Computed values

gaseous NiPr, name: isopropylnitrene / ωB97M-V//ωB97X-D3(BJ) / adiabatic electron affinity 0.26 eV
gaseous TiClI, name: chloroiodotitanium / B2GP-PLYP-D3(BJ)//ωB97X-D3(BJ) (remark: not checked against measurements; a ground state's spin is unsure) / adiabatic electron affinity 1.38 eV